Calculated properties

1. isolated Si⁰–Cl⁰ atom pair, lowest electronic state found, relative to the separate atoms: scalar-relativistic PBE0 (remark: not checked against measurements) potential energy of interaction with the atoms 0.9 Å apart 101.5 eV, potential energy of interaction with the atoms 1 Å apart 68.41 eV, potential energy of interaction with the atoms 1.1 Å apart 44.18 eV, potential energy of interaction with the atoms 1.2 Å apart 26.94 eV, potential energy of interaction with the atoms 1.3 Å apart 15.23 eV, potential energy of interaction with the atoms 1.4 Å apart 7.520 eV
2. isolated Ru⁰–In⁰ atom pair, lowest electronic state found, relative to the separate atoms: scalar-relativistic PBE0 (remark: not checked against measurements) potential energy of interaction with the atoms 2.4 Å apart -1.511 eV
3. isolated Ti⁰–Sn⁰ atom pair, lowest electronic state found, relative to the separate atoms: scalar-relativistic PBE0 (remark: not checked against measurements) potential energy of interaction with the atoms 0.25 Å apart 11216.5 eV, potential energy of interaction with the atoms 0.3 Å apart 7266.5 eV, potential energy of interaction with the atoms 0.35 Å apart 4895.1 eV, potential energy of interaction with the atoms 0.4 Å apart 3429.6 eV, potential energy of interaction with the atoms 0.45 Å apart 2483.3 eV, potential energy of interaction with the atoms 0.5 Å apart 1850.1 eV
4. isolated Na⁰–Hf⁰ atom pair, lowest electronic state found, relative to the separate atoms: scalar-relativistic CCSD(T) (remark: not checked against measurements) potential energy of interaction with the atoms 0.25 Å apart 7562.1 eV, potential energy of interaction with the atoms 0.3 Å apart 4842.0 eV, potential energy of interaction with the atoms 0.35 Å apart 3203.3 eV, potential energy of interaction with the atoms 0.4 Å apart 2208.9 eV, potential energy of interaction with the atoms 0.45 Å apart 1574.4 eV, potential energy of interaction with the atoms 0.5 Å apart 1145.1 eV
5. isolated Nb⁰–Rh⁰ atom pair, lowest electronic state found, relative to the separate atoms: scalar-relativistic ωB97M-V (remark: not checked against measurements) potential energy of interaction with the atoms 0.7 Å apart 897.9 eV, potential energy of interaction with the atoms 0.8 Å apart 528.1 eV, potential energy of interaction with the atoms 0.9 Å apart 308.1 eV, potential energy of interaction with the atoms 1 Å apart 181.9 eV, potential energy of interaction with the atoms 1.1 Å apart 108.5 eV, potential energy of interaction with the atoms 1.2 Å apart 64.20 eV
6. isolated B⁰–Hg⁰ atom pair, lowest electronic state found, relative to the separate atoms: scalar-relativistic MP2 (remark: not checked against measurements) potential energy of interaction with the atoms 0.5 Å apart 657.9 eV, potential energy of interaction with the atoms 0.6 Å apart 380.5 eV, potential energy of interaction with the atoms 0.7 Å apart 223.9 eV, potential energy of interaction with the atoms 0.8 Å apart 133.4 eV, potential energy of interaction with the atoms 0.9 Å apart 81.40 eV, potential energy of interaction with the atoms 1 Å apart 50.83 eV
7. isolated Cu⁰–In⁰ atom pair, lowest electronic state found, relative to the separate atoms: scalar-relativistic Hartree-Fock (remark: not checked against measurements) potential energy of interaction with the atoms 0.3 Å apart 8860.7 eV, potential energy of interaction with the atoms 0.35 Å apart 5948.3 eV, potential energy of interaction with the atoms 0.4 Å apart 4148.7 eV, potential energy of interaction with the atoms 0.45 Å apart 2994.8 eV, potential energy of interaction with the atoms 0.5 Å apart 2141.2 eV, potential energy of interaction with the atoms 0.6 Å apart 1132.4 eV
8. isolated Ru⁰–Sn⁰ atom pair, lowest electronic state found, relative to the separate atoms: scalar-relativistic PBE0 (remark: not checked against measurements) potential energy of interaction with the atoms 1.4 Å apart 43.64 eV, potential energy of interaction with the atoms 1.5 Å apart 27.69 eV, potential energy of interaction with the atoms 1.6 Å apart 17.15 eV, potential energy of interaction with the atoms 1.8 Å apart 5.043 eV, potential energy of interaction with the atoms 2 Å apart -0.064 eV, potential energy of interaction with the atoms 2.2 Å apart -1.954 eV
9. isolated He⁰–Ba⁰ atom pair, lowest electronic state found, relative to the separate atoms: scalar-relativistic MP2 (remark: not checked against measurements) potential energy of interaction with the atoms 0.35 Å apart 673.9 eV, potential energy of interaction with the atoms 0.4 Å apart 490.1 eV, potential energy of interaction with the atoms 0.45 Å apart 368.5 eV, potential energy of interaction with the atoms 0.5 Å apart 283.5 eV, potential energy of interaction with the atoms 0.6 Å apart 173.5 eV, potential energy of interaction with the atoms 0.7 Å apart 109.4 eV
10. isolated Ne⁰–Sn⁰ atom pair, lowest electronic state found, relative to the separate atoms: scalar-relativistic PBE0 (remark: not checked against measurements) potential energy of interaction with the atoms 0.2 Å apart 9123.4 eV, potential energy of interaction with the atoms 0.25 Å apart 5611.9 eV, potential energy of interaction with the atoms 0.3 Å apart 3695.5 eV, potential energy of interaction with the atoms 0.35 Å apart 2577.0 eV, potential energy of interaction with the atoms 0.4 Å apart 1853.6 eV, potential energy of interaction with the atoms 0.45 Å apart 1344.6 eV
11. isolated Al⁰–Rb⁰ atom pair, lowest electronic state found, relative to the separate atoms: scalar-relativistic r2SCAN (remark: not checked against measurements) potential energy of interaction with the atoms 0.5 Å apart 1007.3 eV, potential energy of interaction with the atoms 0.6 Å apart 575.1 eV, potential energy of interaction with the atoms 0.7 Å apart 342.8 eV, potential energy of interaction with the atoms 0.8 Å apart 219.6 eV, potential energy of interaction with the atoms 0.9 Å apart 149.2 eV, potential energy of interaction with the atoms 1 Å apart 104.5 eV
12. an isolated pair of neutral Ni and Se atoms, lowest electronic state found, relative to the separate atoms: scalar-relativistic CCSD(T) (remark: not checked against measurements) potential energy of interaction with the atoms 1.3 Å apart 20.32 eV, potential energy of interaction with the atoms 1.4 Å apart 11.23 eV, potential energy of interaction with the atoms 1.5 Å apart 5.449 eV, potential energy of interaction with the atoms 1.6 Å apart 1.790 eV